- baddeleyite-type HfO2, B-on-Hf substitution (B_Hf), net spin 1 μB at charge 0 and 0 μB at charge -1: DFT (r2SCAN) (remark: it has rearranged away from the named sites; such barriers missed their lab check, and real ones can be far lower) classical capture barrier from the configuration-coordinate curves (electron capture at charge 0) 1.41 eV
- 4H-SiC, Si self-interstitial (Si_i), net spin 0 μB at charge +4 and 1 μB at charge +3, in a metastable form at charge +4: DD-r²SCAN (remark: one charge is never the lowest (negative U); an unsure charge correction; such barriers missed their lab check, and real ones can be far lower) classical capture barrier from the configuration-coordinate curves (hole capture at charge +3) 0.05 eV, Marcus capture barrier (hole capture at charge +3) 0.05 eV
- β-Si3N4 (P63/m, #176), Ti-on-Si substitution (Ti_Si), net spin 0 μB at charge 0 and 1 μB at charge -1: DD-r²SCAN (remark: such barriers missed their lab check, and real ones can be far lower) classical capture barrier from the configuration-coordinate curves (electron capture at charge 0) 1.64 eV, Marcus capture barrier (electron capture at charge 0) 1.40 eV
- wurtzite GaN, Ga antisite on the N site (Ga_N), net spin 3 μB at charge +1 and 2 μB at charge 0: DD-r²SCAN (remark: from an extrapolated curve; such barriers missed their lab check, and real ones can be far lower) classical capture barrier from the configuration-coordinate curves (electron capture at charge +1) 0.21 eV
- diamond cubic Si (Fd-3m), Au on Si's site next to In on Si's site, net spin 2 μB at charge 0 and 1 μB at charge -1: DFT (r2SCAN) (remark: the spin is unsure; a lower electronic state was found; from an extrapolated curve; such barriers missed their lab check, and real ones can be far lower) classical capture barrier from the configuration-coordinate curves (electron capture at charge 0) 0.31 eV
- α-quartz SiO2 (P3221), Ga on Si's site, net spin 1 μB at charge 0 and 0 μB at charge -1: HISS (remark: the carrier changes its orbital on the way; from an extrapolated curve; such barriers missed their lab check, and real ones can be far lower) classical capture barrier from the configuration-coordinate curves (hole capture at charge -1) 0.05 eV